Computed values

compound; system; theory; remark; result
amorphous In-Zn oxide (In:Zn = 1:3); "O atom (neighbours Zn at 1.86 Å (which has 3 O), Zn at 1.95 Å (4 O), Zn at 2.02 Å (4 O), Zn at 2.12 Å (5 O); 2.69 Å from the defect) at an O vacancy (charge +2; the missing O was bonded to 1 In and 3 Zn; nearest metals Zn at 2.2 Å, Zn at 2.4 Å, Zn at 2.4 Å, In at 2.6 Å and Zn at 3.1 Å)"; HSE06 on r²SCAN geometries; "such values missed their lab check; a learned potential made the glass"; "C_Q(¹⁷O) 3.44 MHz; asymmetry parameter of the nuclear quadrupole interaction 0.77"
amorphous In-Ga-O with In:Ga = 3:1; "O atom (bonded to 1 In and 2 Ga; 2.32 Å from the defect) at interstitial H (charge -1; as H on metal; nearest metals In at 1.8 Å, In at 2.3 Å, Ga at 2.4 Å, Ga at 2.6 Å and Ga at 2.9 Å)"; r2SCAN; "such values missed their lab check; a learned potential made the glass; it may ionize in a larger cell; usually not the lowest form at this charge"; "C_Q(¹⁷O) 5.73 MHz; asymmetry parameter of the nuclear quadrupole interaction 0.19"
amorphous In-Ga-O with In:Ga = 1:5; "O atom (bonded to 3 Ga; 3.43 Å from the defect) at an O vacancy with one H 4.1 Å away (charge +1; as H on metal; the missing O was bonded to 3 Ga; the metals nearest to the vacant site are Ga at 2.2 Å, Ga at 2.6 Å, Ga at 2.9 Å, Ga at 3.1 Å and Ga at 3.1 Å)"; HSE06 on r²SCAN geometries; "such values missed their lab check; a learned potential made the glass"; C_Q(¹⁷O) 5.58 MHz
amorphous indium gallium zinc oxide with an atomic ratio of In:Ga:Zn = 4:2:3; "O atom (bonded to 1 Ga and 2 Zn; 3.26 Å from the defect) at an O vacancy (charge 0; the missing O was bonded to 2 In and 1 Zn; nearest metals In at 1.8 Å, Zn at 2.0 Å, In at 2.1 Å, In at 3.5 Å and Ga at 3.5 Å)"; HSE06 on r²SCAN geometries; "such values missed their lab check; a learned potential made the glass"; C_Q(¹⁷O) 4.45 MHz